First-principles data

*CCCH(O)O → *CCCHO + *O over Ir(100) was studied in r2SCAN+rVV10//rev-vdW-DF2 (remark: the same calculation in rev-vdW-DF2 missed its lab check), where its barrier height from the adsorbed reactant to the transition state equals 0.30 eV.

Within r2SCAN+rVV10//rev-vdW-DF2, the reaction RhCl3* → RhCl2* + Cl* on Rh(111) precovered with 23.8 B per nm² (1.01 nm² cell) (remark: the same calculation in rev-vdW-DF2 missed its lab check on clean surfaces' barriers; the surface itself rearranges; the layer rearranges into a lower form than its reference; an adsorbed state may be short-lived; it may split as it lands; the layer has a lower arrangement that the search missed; the saddle has no imaginary mode on a rigid slab; counts from the reactant's rearranged layer; the saddle is mainly another motion than the bond's breaking; the slab's lower magnetic state isn't used) is found to have a barrier height from the adsorbed reactant to the transition state of 0.02 eV.